## SiO2(101) (α-cristobalite) with single silanols at 4.9 nm⁻², one impact of a neutral 50 eV Ar atom, incident along the normal, aimed at a point 0.1 Å from the highest Si atom, on a line that passes 0.87 Å from O at the top and 1.68 Å from H 0.1 Å above the top, slab at 0 K
r2SCAN molecular dynamics results
remark: one trajectory, not a mean
highest recoil energy among the slab's hydrogen atoms: 2.32 eV